Calculated properties

Task: estimate the HSE06 result for the hydrogen-indium pair (H(i)–In(Hf)) in baddeleyite-type HfO2.
Answer: total magnetic moment in charge state +1 1 Bohr magnetons, total magnetic moment in charge state 0 0 Bohr magnetons and total magnetic moment in charge state -2 0 Bohr magnetons